Computed values

crystal, space group, functional, remark, calculated band gap [eV]
Cs2SnO2, P2_12_12_1, hybrid DFT (HSE06), -, 2.86
Ce4MgTi3O12, P-1, hybrid DFT (HSE06), -, 1.45
Cs2CuHgF6, I4/mmm, r2SCAN+U, -, 2.54
Na2AgInBr6, R3, r2SCAN+rVV10, -, 1.88
Hf2VS4, C2/m, DFT (r2SCAN), -, 0.00
BaAg2Se2, P-3m1, hybrid DFT (HSE06), -, 1.61
SrPtGa, P6_3/mmc, DFT (r2SCAN), -, 0.00
DyRhGe2, Immm, DFT (r2SCAN), 4f levels left out, 0.00
Na3LiNiTeO6, C2, hybrid DFT (HSE06), -, 4.05
C11H16N2O2SiW, P-1, hybrid DFT (HSE06), -, 3.07
LiSmGe, P-62m, hybrid DFT (HSE06), 4f levels left out, 0.00
RbAgIBr6, Imm2, hybrid DFT (HSE06), -, 1.10
Pd8AuBi2, C2/m, DFT (r2SCAN), -, 0.00
AgSe6Cl2, P-1, hybrid DFT (HSE06), -, 0.55
LaPd3Sb2, C2/m, DFT (r2SCAN), -, 0.00
SrZnOSe, Cmc2_1, hybrid DFT (HSE06), -, 3.20
ZnScGaO4, R3m, hybrid DFT (HSE06), -, 4.21
SrMnNpO5, P-1, hybrid DFT (HSE06), -, 2.19
LuOBr, R-3m, hybrid DFT (HSE06), -, 5.06
YAuPb, F-43m, hybrid DFT (HSE06), -, 0.00
MgTe2O5, Pbcn, hybrid DFT (HSE06), -, 3.37
C3H5CuIN3S, P21/c, hybrid DFT (HSE06), -, 3.73
C7H8Br2Pd, Pnma, hybrid DFT (HSE06), -, 3.11
Fe3RuPt12, P4/mmm, DFT (r2SCAN), -, 0.00
K2NaCdF6, P2_1/c, hybrid DFT (HSE06), -, 0.44
Er3NiGaS7, P6_3, DFT (r2SCAN), 4f levels left out, 1.59
Cs2GeBr5F, I4mm, hybrid DFT (HSE06), -, 2.31
SrMgCdCl6, P-31c, r2SCAN+rVV10, -, 5.07
C16H14CaO8, C2/c, hybrid DFT (HSE06), -, 4.10
In2Te, Cmcm, hybrid DFT (HSE06), -, 0.00
complex perovskite Ca3MgNb2O9, -, hybrid DFT (HSE06), -, 5.00
Cs3PaSe4, Cmmm, hybrid DFT (HSE06), -, 2.19